DFT results

- IrSi (Pnma, No. 62), Y replacing Si, element-rich limits at μ_i = μ_i(pure element) or where a vacancy formation energy reaches zero, other compounds neglected: DFT (r2SCAN) (remark: not checked against measurements) solution energy (Ir-rich, Y from bulk Y) 0.24 eV, solution energy (Si-rich, Y from bulk Y) 1.71 eV
- Ti2N (P42/mnm, No. 136), La replacing Ti: PBEsol on r2SCAN geometries (remark: not checked against measurements) solution energy (against bulk La and bulk Ti) 4.26 eV
- TaC (Fm-3m, No. 225), Bi replacing C, element-rich limits at μ_i = μ_i(pure element) or where a vacancy formation energy reaches zero, other compounds neglected: DFT (r2SCAN) (remark: not checked against measurements; may not be converged with the cell's size) solution energy (Ta-rich, Bi from bulk Bi) 10.00 eV, solution energy (C-rich, Bi from bulk Bi) 10.63 eV
- NbB2 (P6/mmm, No. 191), interstitial Ge atom: DFT (r2SCAN) (remark: not checked against measurements; the ideal crystal is unstable in this method; it pushes an atom of B off its site) solution energy (against bulk Ge) 9.38 eV
- Al3Ru2 (I4/mmm, No. 139), Mg replacing Al, most favorable crystallographically distinct site: PBEsol on r2SCAN geometries (remark: not checked against measurements) solution energy (against bulk Mg and bulk Al) 1.40 eV
- an extra Ni atom in amorphous Si4O5N2, charge +2, Fermi level at mid-gap, mean over cells' lowest sites: PBEsol on r2SCAN geometries (remark: not checked against measurements; a learned potential made the glass) solution energy (against bulk Ni) 4.29 eV, solution energy (against a free Ni atom) -1.17 eV
- W (Pm-3n, No. 223), K at a substitutional site, most favorable crystallographically distinct site: PBEsol on r2SCAN geometries (remark: not checked against measurements) solution energy (against bulk K) 7.75 eV
- Ni2Si (Pnma, No. 62), Os replacing Ni, most favorable crystallographically distinct site: PBEsol on r2SCAN geometries (remark: not checked against measurements) solution energy (against bulk Os and bulk Ni) 0.86 eV
- V2AlC (P63/mmc), Cl trapped at a vacancy of C, Cl next to 6 V, including the vacancy's formation, Cl taken from HCl with release of H2, removed C referred to the pure element: DFT (r2SCAN) (remark: not checked against measurements) solution energy (without zero-point energy) 4.78 eV, solution energy (with zero-point energy) 4.81 eV
- an extra Ta atom in hydrogenated amorphous silicon carbonitride (SiCN:H) with 39% H, charge +2, Fermi level at mid-gap, mean over cells' lowest sites: r2SCAN+rVV10 on r2SCAN geometries (remark: not checked against measurements; the glass is a bond-switching model; the glass settled further in some cells) solution energy (against bulk Ta) 3.93 eV, solution energy (against a free Ta atom) -4.37 eV
- Mo3Si (Pm-3n, No. 223), interstitial Ag atom: RPBE on r2SCAN geometries (remark: not checked against measurements; it pushes an atom of Si off its site) solution energy (against bulk Ag) 7.65 eV
- NbSi2 (P6222, No. 180), Co replacing Nb, element-rich limits at μ_i = μ_i(pure element) or where a vacancy formation energy reaches zero, other compounds neglected: DFT (r2SCAN) (remark: not checked against measurements) solution energy (Nb-rich, Co from bulk Co) 2.53 eV, solution energy (Si-rich, Co from bulk Co) 0.92 eV
- PtAl2 (Fm-3m), P trapped at a vacancy of Al, P next to 4 Pt and 6 Al, including the vacancy's formation, P taken from P2 gas, removed Al referred to the pure element: r2SCAN+rVV10 on rescaled r2SCAN geometries (remark: not checked against measurements) solution energy (without zero-point energy) -0.28 eV, solution energy (with zero-point energy from r2SCAN) -0.26 eV
- TiSi2 (Cmcm), Ni on Ti's site, rich limits set by the pure elements or spontaneous vacancies, ignoring other compounds: optB86b-vdW on r2SCAN geometries (remark: not checked against measurements) solution energy (Ti-rich, Ni from bulk Ni) 2.40 eV, solution energy (Si-rich, Ni from bulk Ni) 0.70 eV
- WC (P-6m2, No. 187), Pd replacing W: optB86b-vdW on r2SCAN geometries (remark: not checked against measurements) solution energy (against bulk Pd and bulk W) 3.63 eV
- Al3Nb (I4/mmm, No. 139), bound N–vacancy pair, with the vacancy on the Nb site,, N coordination: 5 Al, incl. E_f(V_Nb) vs. elemental Nb, N source: N2 gas: r2SCAN+rVV10 on rescaled r2SCAN geometries (remark: not checked against measurements) solution energy (without zero-point energy) 2.08 eV, solution energy (with zero-point energy from r2SCAN) 2.08 eV